{"compound": "SrPd₄Al₆", "space_group": "P-6m2, no. 187", "method": "r2SCAN meta-GGA", "real permittivity ε′ at 633 nm": -12, "dielectric loss factor ε″ at 633 nm wavelength": 13}
{"compound": "Ti₃Te", "space_group": "P2₁/m, no. 11", "method": "r2SCAN meta-GGA", "shear modulus of elasticity [GPa]": 50.6, "Young's modulus E [GPa]": 130, "Poisson ratio (ν)": 0.28, "volumetric mass density [g cm⁻³]": 6.02, "bulk modulus of elasticity [GPa]": 97.8, "Ranganathan–Ostoja-Starzewski anisotropy index": 1.3}
{"compound": "Ba₂As₂Se₅", "space_group": "Ima2, no. 46", "method": "r2SCAN+rVV10", "enthalpy of formation [eV/atom]": -1.10}
{"compound": "Cu₂Mg₁₁O₁₃", "space_group": "C2/m, no. 12", "method": "r2SCAN meta-GGA", "n(Cu 3d) per atom summed over filled states": 9.3, "mean energy of the filled copper 3d states measured from the valence band edge [eV]": -2.28, "n(O 2p) per atom summed over filled states": 5.5, "mean energy of the filled oxygen 2p states measured from the valence band edge [eV]": -3.31}
{"compound": "Sr₂BiNbO₆", "space_group": "Pn-3, no. 201", "method": "r2SCAN meta-GGA", "n(O 2p) per atom summed over filled states": 5.1, "mean energy of the filled oxygen 2p states measured from the valence band edge [eV]": -3.13}
{"compound": "Rb₂BaMo₂O₈", "space_group": "R-3m, no. 166", "method": "r2SCAN meta-GGA", "electron DOS mass mde [mₑ]": 6.2, "NC (300 K) [cm⁻³]": 3.9e+20, "splitting between the lowest and second-lowest conduction bands [eV]": 0.11, "hole effective mass mh* [mₑ]": 7.0, "hole density-of-states effective mass [mₑ]": 7.6, "VB effective density of states at 300 K [cm⁻³]": 5.3e+20}
{"compound": "BaAu2As2", "space_group": "C2/m", "method": "r2SCAN meta-GGA", "unscreened free-carrier plasma energy ħω_p [eV]": 3.24, "smallest eigenvalue of the unscreened plasma frequency tensor [eV]": 2.60, "lowest plasmon energy [eV]": 11.13, "solar absorptance of an opaque sample [%]": 53, "T_vis of a 10 nm film [%]": 37, "width of the energy range where the principal components of Re ε differ in sign [eV]": 0.00}
{"compound": "Y₃TaO₇", "space_group": "Cmcm, no. 63", "method": "GW (G0W0 from r2SCAN)", "calculated Eg^dir [eV]": 5.88, "quasiparticle renormalization factor Z at the VBM": 0.77, "CBM quasiparticle weight Z": 0.81, "calculated Eg^SOC [eV]": 5.69, "calculated direct band gap with SOC [eV]": 5.80}
{"compound": "LaCuAl₁₁", "space_group": "C2/m, no. 12", "method": "r2SCAN meta-GGA", "width of the energy range where the principal components of Re ε differ in sign [eV]": 0.00, "mean imaginary dielectric constant ε₂ due to interband transitions at wavelengths of 800 to 2500 nm": 94}
{"compound": "CuAgAu2", "space_group": "P4/mmm", "method": "r2SCAN meta-GGA", "ħω_p [eV]": 8.35, "Fermi velocity vF (rms) [×10⁵ m/s]": 12.6, "ρ·λ [×10⁻¹⁶ Ω m²]": 9.09, "ωp,min [eV]": 7.71, "max. plasma freq. [eV]": 8.65, "resistivity scaling figure of merit ρλ for the best axis [×10⁻¹⁶ Ω m²]": 8.36}
{"compound": "Ra₂YIrO₆", "space_group": "Fm-3m, no. 225", "method": "r2SCAN meta-GGA", "mean Ir spin magnetic moment including the spin polarization it induces [μ_B]": 1.98}
{"compound": "Cs2InTiI6", "space_group": "C2/m", "method": "r2SCAN+U+rVV10 shifted to the HSE06 gap", "calculated excess of the optical onset over the energy gap [eV]": 0.05, "threshold energy for direct absorption of 10 per micrometer [eV]": 1.92, "direct contribution to the absorption coefficient at 589 nm [per μm]": 9.1, "ideal PCE at 0.5 μm absorber thickness (direct transitions only) [%]": 26.5}